Calculated properties

| Compound | Space group | System | Method | Remark | Result |
|---|---|---|---|---|---|
| YbCl2 | Pnnm | - | r2SCAN meta-GGA | - | Debye temperature (elastic) 198.8 K |
| rock-salt TaC | Fm-3m | -1.2% biaxial strain in the (111) plane | HSE06 hybrid DFT | - | mean density of states in a window of roughly ±0.2 eV centred on EF 0.248 states/eV per atom; avg. Fermi velocity vF 11.95 10⁵ m/s; strain energy 6.943 meV atom⁻¹; average in-plane stress (tensile positive) -8.609 GPa |
| ZnBiNO | P4/nmm, No. 129 | under an applied pressure of 12 GPa | HSE06 hybrid DFT | - | theoretical VBM–CBM gap 1.64 eV |
| In4NP2As | P-4m2 | Pmm2 order with 57% unlike pairs | r2SCAN meta-GGA | - | density 5.412 g/cm3; mean NN distance 2.444 Å |
| WSSe | P-6m2, No. 187 | (0001) in-plane biaxial strain of -0.5% | GFN1-xTB (tight binding) | doubtful: it relaxed to a cell whose proportions differ from the given one's by over 8% | reciprocal of the direction-averaged inverse hole effective mass 1.167 mₑ; strain energy 0.636 meV atom⁻¹; average in-plane stress (tensile positive) -1.149 GPa |
| Nb6Cr5Ni | Immm | -3.6% uniaxial strain along [001] | r²SCAN+SOC | - | mean density of states in a window of roughly ±0.4 eV centred on EF 0.898 states/eV per atom |
| cubic perovskite CaVO3 | - | keeping the SrVO3 lattice | SCAN | doubtful | total magnetic moment per atom 0.20 Bohr magnetons per atom |
| Cu6Sn | R-3m, No. 166 | - | SevenNet-0 (machine-learned potential) | - | cell volume per atom 13.4 Å³ per atom |
| ZrFeC2 | P4/nmm | - | HSE06 hybrid DFT | doubtful: a missing or small moment may come from starting with too little spin, or none | mean density of states in a window of roughly ±0.2 eV centred on EF 0.203 states/eV per atom |
| Sn2BiSbTe5 | P1 | - | r2SCAN meta-GGA | - | cell volume per atom 35.0 Å³ per atom |
| GaAlAsSb | P3m1, No. 156 | - | PET-OMAD-S (machine-learned potential) | - | polycrystalline shear modulus in the Voigt-Reuss-Hill approximation 28.79 GPa; aggregate Young's modulus Y (VRH) 73.39 GPa; c11 91.75 GPa; c12 37.00 GPa; c13 28.51 GPa; c33 118.5 GPa |
| FeRuPt4Ni4 | P4mm, No. 99 | - | rMS-RPBEl | - | mean density of states in a window of roughly ±0.2 eV centred on EF 1.030 states/eV per atom; spin polarization around the Fermi energy -40.83 %; highest spin moment of any atom 3.017 μB |
| CrCo3Sb4 | P-3m1, No. 164 | parallel spins | WC | - | mean density of states in a window of roughly ±0.4 eV centred on EF 0.675 states/eV per atom; spin polarization around the Fermi energy 3.26 %; highest spin moment of any atom 2.739 μB |
| CaYPt2Ga | Imm2 | - | HSE06 hybrid DFT | - | cell volume per atom 21.0 Å³ per atom |
| CaCdMo2O8 | I-4 | on the lattice of SrCaMo2O8 | SCAN | - | CBM effective mass 1.09 mₑ |
| TiTaCo4Ni2 | Pmm2, No. 25 | - | r2SCAN meta-GGA | doubtful | E_f -0.22 eV atom⁻¹ |